formula; space group; case; method; remark; surface energy [J/m²]
TiMo; Cmmm; (010) facet, 11.6 Å slab; WC; doubtful: it includes the strain energy of another functional's geometry; 2.38